r2SCAN+rVV10 predicts that K_Ba in Ba4GeSiS8 (Pmc2_1, #26) has a room-temperature spectral width of the acceptor emission of 0.479 eV.